{"formula": "Sn2HfSiO8", "sg": "Cmm2", "case": "point defect Ga(Sn) (site 1 of 2), 1 in 8", "xc": "DFT (PBE)", "remark": "doubtful: it includes the strain energy of another functional's geometry", "substitution energy [eV]": 0.50}
{"formula": "niobium monohydride (NbH)", "sg": "I4/mmm", "case": "point defect Ta(Nb), 1 in 16", "xc": "DFT (PBEsol)", "remark": "doubtful: the cells may differ in a second way, such as a distortion that only some of them made, so their differences needn't come from the stated change", "substitution energy [eV]": 0.08}
{"formula": "Ta3WN4", "sg": "P-6m2", "case": "Bi substituting for Ta (site 2 of 2), 1 in 12", "xc": "DFT (PBEsol)", "substitution energy [eV]": 6.59}
{"formula": "Zn3SSeTe", "sg": "P3m1", "case": "Bi substituting for S (site 2 of 2), 1 in 6", "xc": "DFT (PBEsol)", "substitution energy [eV]": 2.92}
{"formula": "cubic perovskite calcium stannate", "sg": "Pm-3m", "case": "point defect Sr(Ca), 1 in 8", "xc": "DFT (PBE)", "substitution energy [eV]": -0.53}
{"formula": "wurtzite indium nitride", "case": "point defect O(N), 1 in 18", "xc": "r²SCAN+D3(BJ)-ATM", "remark": "doubtful: it includes the strain energy of another functional's geometry", "substitution energy [eV]": -2.46}
{"formula": "ordered Sn0.25Si0.75C", "sg": "P3m1", "case": "point defect Ga(Sn), under +1.5% of biaxial strain in the (0001) plane (on the ordered crystal's own axes), 1 in 4", "xc": "PET-OMat-S+D3(BJ) (machine-learned potential)", "substitution energy [eV]": -0.55}
{"formula": "ordered Ga0.5Al0.5P", "sg": "R3m", "case": "point defect Se(P) (next to 3 Al and 1 Ga), under +4.5% of biaxial strain in the (0001) plane ({111} on the underlying cubic axes), 1 in 14", "xc": "PW91", "remark": "doubtful: it includes the strain energy of another functional's geometry", "substitution energy [eV]": 0.53}
{"formula": "ordered Si0.5Ge0.375Sn0.125", "sg": "P3m1", "case": "point defect P(Sn), 1 in 4", "xc": "r2SCAN meta-GGA", "remark": "doubtful: it includes the strain energy of another functional's geometry", "substitution energy [eV]": 0.03}
{"formula": "NiCo3Si8", "sg": "Pmmm", "case": "point defect Ga(Si) (next to 4 Co), 1 in 16", "xc": "DFT (PBE)", "substitution energy [eV]": 0.62}
{"formula": "Sn2PbMgO6", "sg": "R3", "case": "point defect N(O) (3-fold site), 1 in 18", "xc": "r²SCAN+rVV10", "remark": "doubtful: it includes the strain energy of another functional's geometry", "substitution energy [eV]": 4.39}
{"formula": "ordered Ta0.5Nb0.5C", "sg": "P-6m2", "case": "point defect W(Ta), 1 in 8", "xc": "PET-OMAD-S (machine-learned potential)", "substitution energy [eV]": 1.24}
{"formula": "ordered In0.5Ga0.5P0.5As0.5", "sg": "R3m", "case": "point defect Te(As) (next to 4 Ga), 1 in 8", "xc": "DFT-LDA", "remark": "doubtful: it includes the strain energy of another functional's geometry", "substitution energy [eV]": 0.61}
{"formula": "TiCu3NaSe4", "sg": "P-43m", "case": "point defect K(Na), 1 in 4", "xc": "DFT (PBE)", "substitution energy [eV]": 0.32}
{"formula": "LiRhB2", "sg": "P-6m2", "case": "P substituting for B, 1 in 12", "xc": "rSCAN", "remark": "doubtful: it includes the strain energy of another functional's geometry", "substitution energy [eV]": 1.02}
{"formula": "ordered Hf0.75Zr0.25O2", "sg": "Pmm2", "case": "point defect Nb(Hf) (site 2 of 2), 1 in 6", "xc": "MACE-MPA-0 (machine-learned potential)", "substitution energy [eV]": 2.92}
{"formula": "B20-type rhodium germanide", "case": "point defect Sb(Ge), 1 in 16", "xc": "r²SCAN+SOC", "remark": "doubtful: it includes the strain energy of another functional's geometry", "substitution energy [eV]": 0.69}
{"formula": "FeIn2S4", "sg": "I41/amd", "case": "Ag substituting for Fe, 1 in 4", "xc": "rSCAN", "remark": "doubtful: it includes the strain energy of another functional's geometry", "substitution energy [eV]": 0.20}
{"formula": "ordered Hf0.25Zr0.75S2", "sg": "Pm", "case": "point defect Y(Zr) (site 1 of 3), 1 in 6", "xc": "DFT (PBE)", "remark": "doubtful: it includes the strain energy of another functional's geometry", "substitution energy [eV]": 0.24}
{"formula": "B1 aluminum nitride", "case": "point defect Mg(Al), 1 in 27", "xc": "SevenNet-l3i5 (machine-learned potential)", "substitution energy [eV]": 1.08}
{"formula": "ordered In0.4Al0.6As", "sg": "Cm", "case": "point defect Se(As) (site 2 of 3), 1 in 15", "xc": "DFT (PBEsol)", "remark": "doubtful", "substitution energy [eV]": 0.29}
{"formula": "ZrHf2BC2", "sg": "P3m1", "case": "point defect Nb(Zr), 1 in 4", "xc": "DFT (PBE)", "substitution energy [eV]": -0.06}
{"formula": "zirconium disilicide (ZrSi2)", "sg": "Cmcm", "case": "point defect Ga(Si) (next to 4 Si and 4 Zr), under +1.2% of biaxial strain in the (001) plane, 1 in 20", "xc": "PET-OMAD-S (machine-learned potential)", "substitution energy [eV]": 0.16}
{"formula": "diamond-cubic germanium", "sg": "Fd-3m", "case": "point defect As(Ge), 1 in 32", "xc": "optB86b-vdW", "remark": "doubtful: it includes the strain energy of another functional's geometry", "substitution energy [eV]": 0.54}